## amorphous InGaZnO4 of low density (4.75 g/cm³), In atom (neighbours O at 2.07, 2.13, 2.13, 2.17 and 2.17 Å; nearest metal Ga at 2.98 Å; 4.66 Å from the defect) at an O vacancy holding one H (charge 0; as H on metal; the missing O was bonded to 2 Ga and 1 Zn; nearest metals Zn at 1.7 Å, Ga at 1.7 Å, Ga at 2.7 Å, Ga at 3.6 Å and In at 3.8 Å)
r2SCAN results
remark: not checked against measurements; a learned potential made the glass; it may ionize in a larger cell; this method's Ga and In couplings were 30 to 70% too small in two measured radicals; the isotropic part lacks core polarization; this form is never the stable one in HSE06
isotropic hyperfine interaction with the indium-115 nucleus: 135 MHz
¹¹⁵In HFCC (smallest-magnitude principal component): 133 MHz
¹¹⁵In HFCC (intermediate-magnitude principal component): 135 MHz
¹¹⁵In A-tensor principal value (largest by absolute value): 136 MHz

## a-In–Ga–Zn–O with cation ratio In:Ga:Zn = 1:1:2, In atom (neighbours O at 2.09, 2.10, 2.13, 2.25, 2.33 and 2.56 Å; nearest metal Zn at 3.21 Å; 3.46 Å from the defect) at interstitial H (charge 0; as H on metal; nearest metals Zn at 1.6 Å, Zn at 2.1 Å, Zn at 2.8 Å, Zn at 3.2 Å and In at 3.3 Å)
HSE06 on r²SCAN geometries results
remark: a learned potential made the glass; the structure isn't a minimum in HSE06; this method's Ga and In couplings were 30 to 70% too small in two measured radicals; the isotropic part lacks core polarization; this form is never the stable one in HSE06
isotropic hyperfine interaction with the indium-115 nucleus: -19.6 MHz
¹¹⁵In HFCC (smallest-magnitude principal component): -19.3 MHz
¹¹⁵In HFCC (intermediate-magnitude principal component): -19.6 MHz
¹¹⁵In A-tensor principal value (largest by absolute value): -19.8 MHz

## a-In–Ga–Zn–O with cation ratio In:Ga:Zn = 1:2:1, In atom (neighbours O at 2.07, 2.11, 2.21, 2.23 and 2.28 Å; nearest metal Ga at 2.98 Å; 3.61 Å from the defect) at an O vacancy holding one H (charge 0; as H on metal; the missing O was bonded to 1 In and 2 Ga; nearest metals Ga at 1.9 Å, In at 2.6 Å, Ga at 2.7 Å, In at 3.0 Å and In at 3.6 Å)
LAK on r²SCAN geometries results
remark: not checked against measurements; a learned potential made the glass; the isotropic part lacks core polarization; this form is never the stable one in HSE06
isotropic hyperfine interaction with the indium-115 nucleus: 20.5 MHz
¹¹⁵In HFCC (smallest-magnitude principal component): 18.4 MHz
¹¹⁵In HFCC (intermediate-magnitude principal component): 19.5 MHz
¹¹⁵In A-tensor principal value (largest by absolute value): 23.5 MHz

## a-In–Ga–Zn–O with cation ratio In:Ga:Zn = 3:1:1, In atom (neighbours O at 2.11, 2.15, 2.18 and 2.19 Å; nearest metal Zn at 2.96 Å; 2.11 Å from the defect) at an O vacancy holding one H (charge 0; as H on metal; the missing O was bonded to 3 In; nearest metals In at 1.9 Å, In at 2.1 Å, In at 2.5 Å, Zn at 2.6 Å and In at 3.6 Å)
r2SCAN results
remark: not checked against measurements; a learned potential made the glass; this method's Ga and In couplings were 30 to 70% too small in two measured radicals; the isotropic part lacks core polarization; this form is never the stable one in HSE06
isotropic hyperfine interaction with the indium-115 nucleus: 1698 MHz
¹¹⁵In HFCC (smallest-magnitude principal component): 1627 MHz
¹¹⁵In HFCC (intermediate-magnitude principal component): 1630 MHz
¹¹⁵In A-tensor principal value (largest by absolute value): 1836 MHz

## a-In–Ga–Zn–O with cation ratio In:Ga:Zn = 1:3:2, In atom (neighbours O at 2.14, 2.24, 2.25, 2.28, 2.28 and 2.30 Å; nearest metal In at 3.33 Å; 5.19 Å from the defect) at an O vacancy holding one H (charge 0; as H on metal; the missing O was bonded to 2 Ga and 1 Zn; nearest metals Ga at 1.8 Å, Ga at 1.9 Å, Zn at 2.6 Å, Ga at 3.5 Å and Zn at 3.6 Å)
HSE06 on r²SCAN geometries results
remark: not checked against measurements; a learned potential made the glass; this method's Ga and In couplings were 30 to 70% too small in two measured radicals; the isotropic part lacks core polarization; this form is never the stable one in HSE06
isotropic hyperfine interaction with the indium-115 nucleus: 53.5 MHz
¹¹⁵In HFCC (smallest-magnitude principal component): 52.6 MHz
¹¹⁵In HFCC (intermediate-magnitude principal component): 52.7 MHz
¹¹⁵In A-tensor principal value (largest by absolute value): 55.1 MHz

## a-In-Zn-O (cation ratio In:Zn = 5:1), In atom (neighbours O at 2.06, 2.10, 2.12, 2.27 and 2.42 Å; nearest metal In at 3.24 Å; 2.0 Å from the defect) at an O vacancy (charge +1; the missing O was bonded to 3 In; nearest metals In at 1.9 Å, In at 2.0 Å, In at 2.1 Å, In at 3.5 Å and In at 3.8 Å)
r2SCAN results
remark: not checked against measurements; a learned potential made the glass; it may ionize in a larger cell; this method's Ga and In couplings were 30 to 70% too small in two measured radicals; the isotropic part lacks core polarization; this form is never the stable one in HSE06
isotropic hyperfine interaction with the indium-115 nucleus: 945 MHz
¹¹⁵In HFCC (smallest-magnitude principal component): 913 MHz
¹¹⁵In HFCC (intermediate-magnitude principal component): 918 MHz
¹¹⁵In A-tensor principal value (largest by absolute value): 1003 MHz

## a-In-Zn-O (cation ratio In:Zn = 2:1), In atom (neighbours O at 2.13, 2.17, 2.17, 2.21, 2.21 and 2.24 Å; nearest metal Zn at 3.13 Å; 4.57 Å from the defect) at interstitial H (charge 0; as H on metal; nearest metals Zn at 1.7 Å, In at 2.3 Å, Zn at 2.4 Å, Zn at 2.6 Å and In at 3.2 Å)
LAK on r²SCAN geometries results
remark: a learned potential made the glass; the structure isn't a minimum in HSE06; the isotropic part lacks core polarization; this form is never the stable one in HSE06
isotropic hyperfine interaction with the indium-115 nucleus: -29.0 MHz
¹¹⁵In HFCC (smallest-magnitude principal component): -21.2 MHz
¹¹⁵In HFCC (intermediate-magnitude principal component): -32.4 MHz
¹¹⁵In A-tensor principal value (largest by absolute value): -33.3 MHz

## a-In-Ga-O (cation ratio In:Ga = 1:2), In atom (neighbours O at 2.13, 2.17, 2.18, 2.26, 2.26 and 2.38 Å; nearest metal Ga at 3.31 Å; 4.84 Å from the defect) at an O vacancy holding one H (charge 0; as H on metal; the missing O was bonded to 1 In and 2 Ga; nearest metals Ga at 1.6 Å, Ga at 1.7 Å, In at 2.9 Å, Ga at 3.1 Å and Ga at 3.2 Å)
LAK on r²SCAN geometries results
remark: not checked against measurements; a learned potential made the glass; the isotropic part lacks core polarization; this form is never the stable one in HSE06
isotropic hyperfine interaction with the indium-115 nucleus: 87.0 MHz
¹¹⁵In HFCC (smallest-magnitude principal component): 83.0 MHz
¹¹⁵In HFCC (intermediate-magnitude principal component): 83.0 MHz
¹¹⁵In A-tensor principal value (largest by absolute value): 93.0 MHz

## a-In–Ga–Zn–O with cation ratio In:Ga:Zn = 5:1:6, In atom (neighbours O at 2.10, 2.13, 2.15, 2.17 and 2.20 Å; nearest metal In at 3.09 Å; 4.79 Å from the defect) at an O vacancy (charge +1; the missing O was bonded to 1 In and 3 Zn; nearest metals In at 1.6 Å, Zn at 2.0 Å, Zn at 2.2 Å, Zn at 2.6 Å and Zn at 3.0 Å)
HSE06 on r²SCAN geometries results
remark: not checked against measurements; a learned potential made the glass; this method's Ga and In couplings were 30 to 70% too small in two measured radicals; the isotropic part lacks core polarization; this form is never the stable one in HSE06
isotropic hyperfine interaction with the indium-115 nucleus: 45.4 MHz
¹¹⁵In HFCC (smallest-magnitude principal component): 42.8 MHz
¹¹⁵In HFCC (intermediate-magnitude principal component): 43.4 MHz
¹¹⁵In A-tensor principal value (largest by absolute value): 50.1 MHz

## a-In-Ga-O (cation ratio In:Ga = 1:5), In atom (neighbours O at 2.06, 2.15, 2.18 and 2.24 Å; nearest metal Ga at 3.04 Å; 3.74 Å from the defect) with the most spin in its sphere at an O vacancy holding one H (charge 0; as H on metal; the missing O was bonded to 3 Ga; nearest metals Ga at 1.8 Å, Ga at 2.1 Å, Ga at 2.3 Å, Ga at 3.2 Å and Ga at 3.3 Å)
LAK on r²SCAN geometries results
remark: not checked against measurements; a learned potential made the glass; it may ionize in a larger cell; the isotropic part lacks core polarization; this form is never the stable one in HSE06
isotropic hyperfine interaction with the indium-115 nucleus: 2676 MHz
¹¹⁵In HFCC (smallest-magnitude principal component): 2606 MHz
¹¹⁵In HFCC (intermediate-magnitude principal component): 2616 MHz
¹¹⁵In A-tensor principal value (largest by absolute value): 2806 MHz

## amorphous In-Ga-Zn oxide (In:Ga:Zn = 2:3:1), In atom (neighbours O at 2.06, 2.08, 2.10 and 2.16 Å; nearest metal Ga at 3.19 Å; 4.06 Å from the defect) at an O vacancy (charge +1; the missing O was bonded to 1 In, 1 Ga and 1 Zn; nearest metals Ga at 1.7 Å, Zn at 2.0 Å, In at 2.1 Å, In at 3.2 Å and Zn at 3.5 Å)
LAK on r²SCAN geometries results
remark: not checked against measurements; a learned potential made the glass; the isotropic part lacks core polarization; this form is never the stable one in HSE06
isotropic hyperfine interaction with the indium-115 nucleus: 192 MHz
¹¹⁵In HFCC (smallest-magnitude principal component): 188 MHz
¹¹⁵In HFCC (intermediate-magnitude principal component): 188 MHz
¹¹⁵In A-tensor principal value (largest by absolute value): 199 MHz

## a-In–Ga–Zn–O with cation ratio In:Ga:Zn = 2:1:1, In atom (neighbours O at 2.04, 2.10, 2.11 and 2.18 Å; nearest metal Zn at 2.94 Å; 2.47 Å from the defect) at an O vacancy (charge +1; the missing O was bonded to 3 In and 1 Zn; nearest metals In at 2.1 Å, Zn at 2.2 Å, In at 2.3 Å, In at 2.5 Å and Ga at 3.3 Å)
HSE06 on r²SCAN geometries results
remark: not checked against measurements; a learned potential made the glass; it may ionize in a larger cell; this method's Ga and In couplings were 30 to 70% too small in two measured radicals; the isotropic part lacks core polarization; this form is never the stable one in HSE06
isotropic hyperfine interaction with the indium-115 nucleus: 313 MHz
¹¹⁵In HFCC (smallest-magnitude principal component): 309 MHz
¹¹⁵In HFCC (intermediate-magnitude principal component): 310 MHz
¹¹⁵In A-tensor principal value (largest by absolute value): 320 MHz